DFT results

* interstitial C at the asymmetric 35.4° grain boundary (1 -4 1)/(-11 -4 5) (Σ27) in bcc Mo, site ranked 50 of 67 from the most stable by a learned potential, 0.79 solute atoms per nm²: PBEsol + Landauer transport (remark: the same calculation in r2SCAN missed its lab check on pure metals' clean boundaries) change in specific resistance relative to the clean grain boundary 0.051 fΩ m², areal resistance 0.959 fΩ m², mean reflection coefficient for electrons arriving from the (1 -4 1) grain 55.0 %, mean reflection coefficient for electrons arriving from the (-11 -4 5) grain 54.4 %, area-normalized Landauer conductance 0.5704 ×10¹⁵ S/m²
* O on an interstitial site of the asymmetric 53° grain boundary (12,-10,-2,3)/(-4,-6,10,13) of hcp Ru, number 153 of 161 candidate sites, most stable first, ranked by a machine-learned force field, solute areal density 0.77 nm⁻²: r2SCAN + Landauer transport (remark: this method missed its lab check on pure metals' clean boundaries) change in specific resistance relative to the clean grain boundary 0.054 fΩ m², areal resistance 0.841 fΩ m², mean electron reflection probability for incidence from the (12 -10 -2 3) grain 53.7 %, mean electron reflection probability for incidence from the (-4 -6 10 13) grain 60.6 %, area-normalized Landauer conductance 0.6794 ×10¹⁵ S/m²
* C at the asymmetric grain boundary (Σ75, 52.2°, (3 -4 0)/(2 -11 10)) in face-centered cubic Cu, lowest-energy configuration found, 4.17 solute atoms/nm²: LAK + Landauer transport (remark: the same calculation in r2SCAN missed its lab check on pure metals' clean boundaries; the solute changed the boundary's structure; a lower structure may exist) change in specific resistance relative to the clean grain boundary 0.277 fΩ m², areal resistance 0.479 fΩ m², average electron reflection coefficient 35.8 %, area-normalized Landauer conductance 0.7484 ×10¹⁵ S/m²
* interstitial oxygen impurity at the asymmetric Σ75 (3 -4 0)/(2 -11 10) grain boundary with 52.2° misorientation in NiAl (CsCl structure), number 2 of 141 candidate sites, most stable first, ranked by a machine-learned force field, solute areal density 0.81 nm⁻²: r2SCAN + Landauer transport (remark: this method missed its lab check on pure metals' clean boundaries; may depend on the cell's size; may not be converged) change in specific resistance relative to the clean grain boundary 0.095 fΩ m², areal resistance 0.817 fΩ m², mean reflection coefficient for electrons arriving from the (3 -4 0) grain 45.5 %, mean reflection coefficient for electrons arriving from the (2 -11 10) grain 46.0 %, area-normalized Landauer conductance 0.5594 ×10¹⁵ S/m²
* hydrogen at an asymmetric Σ75 (3 -4 0)/(2 -11 10) grain boundary with a misorientation of 52.2° in CsCl-type RuAl, lowest-energy configuration found, 3.0 solute atoms/nm²: PBEsol + Landauer transport (remark: the same calculation in r2SCAN missed its lab check on pure metals' clean boundaries; a lower structure may exist) change in specific resistance relative to the clean grain boundary 0.091 fΩ m², areal resistance 1.37 fΩ m², mean reflection coefficient for electrons arriving from the (3 -4 0) grain 65.1 %, mean reflection coefficient for electrons arriving from the (2 -11 10) grain 65.2 %, area-normalized Landauer conductance 0.4754 ×10¹⁵ S/m²
* boron impurity at the Σ5 (210)[001] symmetric tilt boundary in fcc rhodium, interstitial, 1.24 solute atoms/nm²: LAK + Landauer transport (remark: the same calculation in r2SCAN missed its lab check on pure metals' clean boundaries; may not be converged) change in specific resistance relative to the clean grain boundary 0.012 fΩ m², areal resistance 0.314 fΩ m², average electron reflection coefficient 42.7 %, area-normalized Landauer conductance 1.359 ×10¹⁵ S/m²
* substitutional P (Ni site) at the (011) twin boundary of NiSi in the MnP structure, GB solute coverage = 1.51 atoms nm⁻²: LAK + Landauer transport (remark: the same calculation in r2SCAN missed its lab check on pure metals' clean boundaries; may not be converged) change in specific resistance relative to the clean grain boundary 0.050 fΩ m², areal resistance 1.94 fΩ m², average electron reflection coefficient 52.0 %, area-normalized Landauer conductance 0.2683 ×10¹⁵ S/m²
* W at the Σ11 (113)[1-10] symmetric tilt grain boundary in fcc Ir, substituting for Ir, 1.17 solute atoms per nm²: LAK + Landauer transport (remark: the same calculation in r2SCAN missed its lab check on pure metals' clean boundaries; may not be converged) change in specific resistance relative to the clean grain boundary 0.072 fΩ m², areal resistance 0.370 fΩ m², average electron reflection coefficient 42.6 %, area-normalized Landauer conductance 1.151 ×10¹⁵ S/m²